Calculated properties

[B2GP-PLYP-D3(BJ)//ωB97X-D3(BJ)] gas-phase dissociative ionization e⁻ + HfCp2F2 → HfCpF2⁺ + Cp + 2 e⁻ (remark: not checked against measurements): thermochemical threshold at 0 K = 10.87 eV
[r2SCAN] fcc Ir [Fm-3m], In on Ir's site (remark: the same calculation in PBEsol missed its lab check): diagonal component of the isotropic elastic dipole tensor, P11 = P22 = P33 (positive for lattice expansion) = 11.0 eV
[harmonic transition-state theory on RPBE//rev-vdW-DF2] *Al(N(CH3)2)3 + *TiF4 → *Al(N(CH3)2)3F + *TiF3 step over the Al-terminated γ-TiAl (110) facet: log10(kf/s⁻¹) at 200 °C, per site at unit coverages = 0.2, log10(kf/s⁻¹) at 300 °C, per site at unit coverages = 2.5, log10(kf/s⁻¹) at 400 °C, per site at unit coverages = 4.2
[r2SCAN] α-quartz SiO2(0001) with 9.7 F per nm², recoil ejection of O from the surface, O recoil perpendicular to and away from the surface, site 1.87 Å below the outermost atom, 2 O–Si surface bonds, cell area 1.44 nm², 0 K: mean length of its O-Si bonds to the surface (before the kick) = 1.60 Å, QTAIM charge of the kicked O atom prior to the kick = -1.61 e, pre-recoil average Bader net charge of the silicon atoms bonded to it = 3.25 e
[a collision-limit estimate on PBE0-D3(BJ)] gas-phase reaction SrBr2 → SrBr + Br (remark: not checked against measurements): maximum possible log10 k∞ at 200 °C, k∞ in s⁻¹ = -29.7, maximum possible log10 k∞ at 300 °C, k∞ in s⁻¹ = -21.8, maximum possible log10 k∞ at 400 °C, k∞ in s⁻¹ = -16.2
[LAK on r²SCAN geometries] amorphous In-Ga-Zn-O (In:Ga:Zn = 5:1:3), In atom (neighbours O at 2.07, 2.16, 2.19, 2.27 and 2.32 Å; nearest metal Zn at 2.94 Å; 1.99 Å from the defect) at an O vacancy (charge +1; the missing O was bonded to 4 In; nearest metals In at 2.0 Å, In at 2.0 Å, In at 2.3 Å, In at 3.6 Å and In at 3.7 Å) (remark: a learned potential made the glass; it may ionize in a larger cell; this form is never the stable one in HSE06): local s spin magnetization inside the PAW sphere = 0.041 electrons, on-site p spin magnetisation within the PAW radius = 0.033 electrons, net spin of d character in the atom's projector augmented-wave sphere = 0.006 electrons
[rev-vdW-DF2//r²SCAN+rVV10] Ge(111) with one H atom bonded to every first-layer Ge atom, reaction Ge-H* + MoO2Cl2 → Ge-MoO2Cl* + HCl (ligand exchange on a hydrogen-ended surface), surface supercell of 1.25 nm² (remark: not checked against measurements): activation energy from the adsorbed state = 1.13 eV, transition-state energy relative to the separated reactants = 0.86 eV, Eb,rev referenced to the adsorbed products = 0.46 eV, overall energy barrier including desorption (largest rise from any state to a later one) = 1.13 eV
[CCSD(T)//PBE0-D3(BJ)] gas-phase reaction TiCp2Cl2 + NH3 → TiCpCl2(NH2) + CpH (remark: not checked against measurements; the barrier from the reactants' complex may be much higher): enthalpy of activation at 298 K (one step, relative to separated reactants) = 138.5 kJ/mol
[r²SCAN-D4//ωB97X-D3(BJ)] gaseous FeF2(CO)3, name: tricarbonyldifluoroiron (remark: not checked against measurements; a ground state's spin is unsure): IE_ad = 8.55 eV, adiabatic electron affinity = 3.27 eV, vertical detachment energy of the anion = 3.25 eV
[r²SCAN on HSE06 geometries] diamond cubic silicon, pair made of a C substitutional and a Sb substitutional, charge 0, spin 1/2, about C3v symmetry, nucleus: Si with 4 Si at 2.35 to 2.37 Å, 5.63 Å from the atom with the most spin, mean of 3 alike: spin-up minus spin-down electron count in the atom's Voronoi cell = 0.011 electrons
[r²SCAN on r²SCAN+rVV10 geometries] non-crystalline Al2SiO5, reaction Al-O + H2O → Al-OH + H-O of one molecule with one Al-O bond, one typical reaction site, bond length 1.87 Å, first shell of the attacked Al: 5 O, of the leaving O: 4 Al at 84°, 123° and 138° to the bond (remark: barely checked against measurements; a learned potential made the glass; other bonds change too; probably about 0.2 eV too low, to judge by coupled cluster on molecules; the search is unsure in glasses with a metal; the highest of 2 saddles; includes the molecule's move from another atom, where it may react more easily): ETS − E(lowest state of the molecule beside the bond) = 2.19 eV
[PBE0-D3(BJ)] gas-phase reaction ZrCl3(OiPr) → ZrHCl3 + Me2CO (remark: not checked against measurements; the saddle lies below the separated products; a structure keeps a stray imaginary mode): enthalpy of activation at 298 K (one step) = 190.5 kJ/mol, ΔS‡ (298 K, 1 bar), one step = -6 J/(mol K)
[r²SCAN+rVV10] SiMe3Cl adsorbed on a free monolayer of WSe2, associative (non-dissociative) adsorption at 0.66 nm⁻²: Q_Bader(adsorbate), net = -0.01 e, E_vac(after adsorption) − E_vac(before adsorption) = -0.27 eV
[PBEsol] Co [P63/mmc], randomly placed P atoms on Co sites, 3.1 per 100 lattice sites, begun with parallel moments: typical P–P nearest-neighbor distance = 3.71 Å, typical dNN(P→Co) = 2.40 Å, typical Co–Co nearest-neighbor distance = 2.42 Å
[harmonic transition-state theory on RPBE//rev-vdW-DF2] reaction Cu(dmap)2* → Cu(CH3N(CH3)CH2CH(CH2)O)(dmap)* + H* on Al-terminated θ-CuAl2(001) precovered with 21.9 Cu per nm², 1.83 nm² cell, dmap: 1-dimethylamino-2-propoxide (remark: the layer has a lower arrangement that the search missed; the barrier may be far too high, as the path may not begin at the reactant's lowest pose; the surface itself rearranges; the layer rearranges into a lower form than its reference; the layer is metastable; may be too fast, as any rise to the separated fragments isn't counted): log10 of the reaction probability per incident gas molecule at 300 °C = -6.1
[LAK on r²SCAN geometries] amorphous In-Ga-Zn-O (In:Ga:Zn = 2:1:1), O atom (bonded to 2 In, 1 Ga and 1 Zn; 3.68 Å from the defect) at an O vacancy holding one H (charge +1; as H on metal; the missing O was bonded to 1 In, 1 Ga and 2 Zn; nearest metals In at 1.9 Å, Zn at 2.0 Å, Zn at 2.1 Å, Ga at 2.2 Å and Ga at 3.6 Å) (remark: such values missed their lab check; a learned potential made the glass): ¹⁷O QCC (C_Q) = -0.64 MHz
[transition-state theory with Eckart tunneling on ωB97M-V//ωB97X-D3(BJ)] gas-phase protolysis MoH2Cp2 + HCl → MoHCp2Cl + H2 (remark: this method missed its lab check on rates): common logarithm of the limiting high-pressure reaction probability per collision at 100 °C = -18.3, common logarithm of the limiting high-pressure reaction probability per collision at 200 °C = -15.2, common logarithm of the limiting high-pressure reaction probability per collision at 300 °C = -13.1, common logarithm of the limiting high-pressure reaction probability per collision at 400 °C = -11.6
[r2SCAN] amorphous In-Ga-Zn oxide (In:Ga:Zn = 4:2:3), O atom (of a hydroxyl; neighbours In at 2.14 Å (which has 6 O), In at 2.18 Å (6 O), In at 2.22 Å (6 O); H at 1.020 Å; 1.02 Å from the defect) at interstitial H (charge -1; as a hydroxyl; nearest metals Zn at 2.4 Å, Zn at 2.6 Å, Ga at 2.7 Å, In at 2.8 Å and In at 2.8 Å) (remark: such values missed their lab check; a learned potential made the glass; metals trap two of the electrons, and in HSE06 such forms are almost never as stable as charge +1): ¹⁷O QCC (C_Q) = -3.59 MHz, quadrupolar asymmetry parameter ηQ = 0.37
[r²SCAN on HSE06 geometries] β-silicon nitride, Ta interstitial defect, charge +2, spin 3/2, about S6 symmetry, nucleus: Ta with 6 N at 2.37 Å, part of the defect and with the most spin: spin-up minus spin-down electron count in the atom's Voronoi cell = 2.225 electrons
[RPBE ΔSCF on r²SCAN+rVV10 geometries] Ru(0001), with a quarter layer of O in hcp hollows (2×2), N atom (bonded to 2 C and Hf, and to Ru of the surface; one of 2 alike) of intact adsorbed Hf(NMe2)4, coverage 0.99 per nm² (remark: not checked against measurements): N 1s core-level shift relative to N bonded to 2 C and Hf in gas-phase Hf(NMe2)4 (adsorbate-free surface's work function added) = -0.22 eV
[ωB97M-V/SMD//B3LYP-D4 with no outer waters and a literature proton hydration energy] ionization of [SnCl2(OH)2(H2O)2] in water to its conjugate base [SnCl2(OH)3(H2O)]⁻ and H⁺ (remark: this method missed its lab check; the method's mean absolute error on like measurements is 4.1 log units): acid ionization constant (pK_a) at 25 °C = 0.2, standard reaction Gibbs energy at 25 °C = 1.4 kJ/mol
[rev-vdW-DF2] CH2NH(ads) on CoSi2(111) with Si termination: smallest bond length between C of the adsorbate and Si of the surface = 1.98 Å, smallest bond length between N of the adsorbate and Si of the surface = 1.83 Å, smallest bond length between N of the adsorbate and Co of the surface = 2.02 Å, C-H bond length of the adsorbed species = 1.10 Å, C-N bond length of the adsorbed species = 1.49 Å, N-H bond length of the adsorbed species = 1.03 Å
[r²SCAN + one-dimensional multiphonon theory with HSE06 coupling] InGaZnO4 [P2/m], Ga on Zn's site next to a vacancy of O, with its cations ordered, on the O site with 2 Ga + 2 Zn neighbours at a mean 1.99 Å, net spin 1 μB at charge +2 and 0 μB at charge +1, in a metastable form at charge +2 (remark: one charge is never the lowest (negative U); the pair isn't bound at some charges; depends on where the coupling is taken; such values missed their lab check badly, and real capture can be far faster): direct nonradiative multiphonon hole capture cross section at T = 300 K, initial charge state +1 = 5.9e-20 cm²
[scalar-relativistic Hartree-Fock] free pair of neutral rubidium and bismuth atoms, different orbitals for different spins, lowest state found (remark: unlike r2SCAN's): number of unpaired electrons (nα − nβ) at r = 0.4 Å = 4
[r²SCAN+rVV10] a shorted capacitor of wurtzite AlN (0001) between Ir(110) electrodes, 8 cation planes thick, fcc Ir strained to fit the film, abrupt single-domain model, planes counted from the interface that the polarization points away from (remark: not checked against measurements): layer-averaged cation Bader charge (cation layer 1) = 2.39 e, layer-averaged cation Bader charge (cation layer 2) = 2.40 e, layer-averaged cation Bader charge (cation layer 3) = 2.40 e, layer-averaged cation Bader charge (cation layer 4) = 2.40 e, layer-averaged cation Bader charge (cation layer 5) = 2.40 e, layer-averaged cation Bader charge (cation layer 6) = 2.40 e
[r²SCAN+rVV10] non-crystalline Al2O3, reaction Al-O + HF → Al-F + H-O of one molecule with one Al-O bond, breaking one 1.85 Å bond, chosen for its low saddle-point energy, between an attacked Al with 5 O ligands and a leaving O linking 3 Al at 92° and 145° to the bond (remark: this method missed its lab check on reaction energies; a learned potential made the glass; the search is unsure in glasses with a metal; the attacked bond doesn't fully break): G(products) − G(reactants) at 25 °C with each gas at 1 bar = -0.13 eV, G(products) − G(reactants) at 400 °C with each gas at 1 bar = 0.46 eV, G(products) − G(reactants) at 900 °C with each gas at 1 bar = 1.22 eV
[RPBE-D3//r²SCAN+rVV10] SiMe3(NMe2) adsorbed on hydroxylated wurtzite ZnO(0001), with 5.6 bridging OH per nm², associative (non-dissociative) adsorption at 0.92 nm⁻² (remark: not checked against measurements; the slab has an unscreened polarization field; a bond of the surface opens): ΔE_ads (negative means binding) = -1.16 eV
[r²SCAN on HSE06 geometries] beta-silicon carbide, pair made of O at the C position and a vacancy on the C sublattice, 3C polytype, charge +1, spin 1/2, about Cs symmetry, nucleus: Si with 2 C at 2.02 Å and 3 Si at 2.35 to 2.63 Å, 2.63 Å from the atom with the most spin: spin-up minus spin-down electron count in the atom's Voronoi cell = 0.099 electrons
[RPBE//rev-vdW-DF2] the reaction CH3NCH2* → CH3NCH* + H* on Si-terminated NiSi2(111) (remark: not checked against measurements): energy change of the surface reaction, each species adsorbed on its own = 0.38 eV
[r2SCAN] amorphous In-Ga-Zn oxide (In:Ga:Zn = 3:1:1), Zn atom (bonded to 5 O at 1.92 to 2.28 Å), defect-free, quenched sample 1 (remark: such values missed their lab check; a learned potential made the glass): ⁶⁷Zn quadrupole coupling C_Q (eQV_zz/h) = -21.3 MHz, quadrupolar asymmetry parameter ηQ = 0.44
[r²SCAN+rVV10] clean AlAs(110), band of the skeletal bend at C bonded to As and three C (mixed with the C-C stretch of CH3 bonded to C; rock of CH3 bonded to C; the highest in wavenumber of 3 such; 2 modes per cell) at the reacting site after the step AsH2C(CH3)3(g) → AsHC(CH3)3* + H* (at two bonded surface atoms (bare Al and bare As)), 1.4 nm² cell (remark: the product may have lower forms): weight of the assigned motion in the band = 45 %
[r²SCAN-D4//ωB97X-D3(BJ)] the gas-phase dissociative ionization e⁻ + SiMeCl → SiMe⁺ + Cl + 2 e⁻ (remark: not checked against measurements): thermochemical threshold at 0 K = 11.68 eV